Computed values

Formula & Symmetry & Theory & Remark & Formation energy [eV per atom] \\
\hline
Zr$_2$PdGa & P4/mmm & r2SCAN+SOC & - & -0.61 \\
ordered Hf$_{0.5}$Ti$_{0.5}$Ni & P2$_1$/m & MS1 & doubtful: it includes the strain energy of another functional's geometry & -0.48 \\
Zr2TaGe2 & P4/mbm & PBEsol & - & -0.80 \\
In6PAs5 & R3 & PBEsol & - & -0.19 \\
Sr$_2$HfSe$_4$ & P2$_1$/m & LDA & doubtful: it includes the strain energy of another functional's geometry & -1.62 \\
LaY$_2$RhPd$_2$Sn$_3$ & Amm2 & GAM & doubtful: it includes the strain energy of another functional's geometry & -0.74 \\
Ti$_3$Nb$_2$CN$_4$ & C2/m & PBEsol & - & -1.51 \\
Hf$_2$PtNiSi$_2$ & R3m & r2SCAN & - & -0.95 \\